Simulation summary

MoTiHf₂N₄ in R3m; PET-OMAD-S (machine-learned potential); VRH shear modulus G: 111.0 GPa; VRH-averaged elastic modulus E: 289.8 GPa; elastic modulus C11: 381.9 GPa; elastic modulus C12: 162.3 GPa; elastic modulus C13: 199.5 GPa; elastic modulus C33: 347.3 GPa
Si₂GeSn in P4̄m2, -2% axial strain in the [001] direction; PBEsol; lowest optical phonon frequency at Γ (imaginary shown as negative): 68.18 cm^-1
zinc blende ZnO; AM05; calculated minimum vertical band gap: 0.625 eV [lab value: band gap 3.27 eV (zinc blende)]
WMoS4 in R3m, +3% uniaxial strain along [11-20], other dimensions held; PBE+D3(BJ); nearest-neighbor distance averaged over all atoms: 2.400 Å; minimum first-shell coordination distance d_min of S: 2.396 Å; longest S bond length in the first coordination shell: 2.424 Å
GeSiC₂ in P3m1, +1.2% isotropic strain within the (112̄0) plane; MACE-MPA-0 (machine-learned potential); cell volume per atom: 11.7 Å^3/atom
Al2CS in R3m, -1.2% biaxial strain in the (0001) plane; PBEsol; cell volume per atom: 15.2 Å^3/atom
Ge2Sb2Te5 in Cm; r²SCAN; cell length a: 13.57 Å; b: 6.065 Å; lattice parameter c: 9.589 Å; mass density: 5.949 g/cm³; nearest-neighbor distance averaged over all atoms: 2.815 Å; conventional unit cell angle β: 133.4 deg [lab value: Ge2Sb2Te5 (trigonal, P-3m1): density 6.441 g/cm³ (X-ray density)]
Al₃Ta₃C₅ in P6₃/mmc, +1% axial strain in the [11̄00] direction; PBEsol; cell length a: 3.264 Å; lattice parameter c: 26.57 Å; mass density: 9.318 g/cm³; nearest-neighbor distance averaged over all atoms: 2.083 Å; minimum first-shell coordination distance d_min of Al: 1.879 Å; longest Al bond length in the first coordination shell: 2.032 Å
CdSnO2, sheet; LDA (remark: doubtful); VBM depth below vacuum: 5.07 eV
delta-NbN, at 5 GPa; PBE (remark: doubtful); density of states N(E) averaged over approximately EF ± 0.2 eV: 0.446 states/eV per atom
VTl₅F₉ in Pmc2₁; PBE+U; heat of formation: -2.42 eV atom⁻¹
Mg6SiSnGe in Imm2, +2.4% biaxial strain in the (010) plane; PBE; strain energy: 7.841 meV/atom; avg. in-plane stress (+ = tension): 2.311 GPa
GaTlPAs in P3m1; PBEsol; cell length a: 4.095 Å; lattice parameter c: 6.835 Å; mass density: 6.358 g/cm³; nearest-neighbor distance averaged over all atoms: 2.489 Å; minimum first-shell coordination distance d_min of P: 2.460 Å; longest P bond length in the first coordination shell: 2.589 Å
CoFe₈Mn₃ in R32, -1.5% axial strain in the [11̄00] direction; PBEsol; lattice parameter c: 23.21 Å; mass density: 9.431 g/cm³; nearest-neighbor distance averaged over all atoms: 2.380 Å; minimum first-shell coordination distance d_min of Co: 2.385 Å; longest Co bond length in the first coordination shell: 2.435 Å; average Poisson strain: 0.369 %
Mg₂C in Fm3̄m, -1.2% axial strain in the [001] direction; PBEsol (remark: without LO-TO splitting); highest phonon wavenumber at q = 0 (without LO–TO splitting): 416 cm^-1
TaHfSSe₃ in P3m1; r²SCAN; density of states N(E) averaged over approximately EF ± 0.2 eV: 0.377 states/eV per atom